crystal, space group, functional, ΔEf [eV per atom]
Al5GaSb2As4, #156, PET-OMAD-S (machine-learned potential), -0.28